{"compound": "Zr2N2Te", "space_group": "C2/c", "method": "r2SCAN", "shear modulus μ [GPa]": 36, "Young's modulus [GPa]": 97}